Simulation summary

crystal & symmetry & functional & refractive index at long wavelengths & electronic permittivity & refractive index at 589 nm & birefringence at long wavelengths & birefringence at 589 nm & onset of direct absorption at 1 per μm [eV] \\
\hline
Sr8Bi5Cl & I-4 & r2SCAN shifted to the HSE06 gap + spin-orbit coupling & 3.20 & 10.2 & 3.54 & 0.090 & 0.040 & 0.72 \\